Computed values

DFT (r2SCAN) gives triclinic Ba3 Ga4 O9 [#2] a ∂E_g/∂p of 25.9 meV/GPa, a calculated change in band gap per unit volumetric strain of -1.94 eV, a calculated direct-gap volume deformation potential a_V of -1.87 eV and a bulk modulus (K) of 75.2 GPa.

DFT (r2SCAN) gives monoclinic lithium trivanadate (LiV₃O₈) [#11] a ∂E_g/∂p of 13.5 meV/GPa, a calculated change in band gap per unit volumetric strain of -0.75 eV, a calculated direct-gap volume deformation potential a_V of -0.25 eV and a bulk modulus (K) of 55.6 GPa.